First-principles data

* Li12As2BiP (space group Imm2): r2SCAN formation energy referenced to the P-6m2 phases of Li6AsBi and Li6AsP 5.231 meV per atom